Simulation summary

compound, space group, functional, computed minimum direct energy gap [eV]
monoclinic CrLi2Mn3O8, No. 12, hybrid DFT (HSE06), 2.48